## the aqueous equilibrium [Hf(OH)5(H2O)]⁻ ⇌ [Hf(OH)6]²⁻ + H⁺
LC-ωPBE-D3(BJ)/SMD//B3LYP-D4 with no outer waters and a literature proton hydration energy results
remark: the same calculation in ωB97M-V/SMD missed its lab check; the method's mean absolute error on like measurements is 4.1 log units
pK_a at 25 °C: 15.0